Calculated properties

DFT-PBEsol run on GeSe4Sn3 in #74 finished: mean atomic volume = 25.2 A^3/atom